Simulation summary

Compound	Space group	System	Functional	Remark	Result
Pb4CdS3Se2	R3m	-	DFT-HSE06	-	formation energy from the elements -0.58 eV/atom
ordered Ge0.25Si0.75	Pmma, no. 51	uniaxially strained by -1% along [100]	DFT-PBEsol	-	volume per atom 20.5 Å³/atom
Cu2ZrP2	P-3m1, no. 164	same cell size and shape as Cu2ZrAs2	DFT-r2SCAN	-	lowest zone-centre optic mode frequency (negative when imaginary) 84.65 cm-1
TiTa2W3	P-3m1, no. 164	-	PET-OMat-S (machine-learned potential)	-	lowest zone-centre optic mode frequency (negative when imaginary) 116.4 cm-1
B2PAs	P-4m2	+1.5% biaxial strain in the (100) plane, other dimensions held	GFN1-xTB (tight binding)	-	lowest zone-centre optic mode frequency (negative when imaginary) 220.0 cm-1
Ba2Sr2Mg4Si3Ge	I4mm, no. 107	-	r²SCAN+SOC	-	formation energy from the elements -0.51 eV/atom
YSc2S3	P-3m1	-	DFT-r2SCAN	doubtful	electrical resistivity at 300 K 32.5 μΩ cm
TiTaNbC3	P4mm, no. 99	-	DFT-HSE06	-	calculated band gap 0.00 eV
NaCaAt3	P63/mmc, no. 194	-	PET-MAD-S 1.6 (machine-learned potential)	without LO-TO splitting	highest optical phonon frequency at Γ 217 cm-1
Sc4Au3Tl	R-3m	at 3 GPa	DFT-HSE06	-	calculated band gap 0.00 eV
TiSiC2	P63mc, no. 186	at p = 10 GPa	TASK	-	calculated minimum direct band gap 1.387 eV
BaNa2HfSe3S	Cm, no. 8	-	DFT-PBEsol	-	compression modulus 28 GPa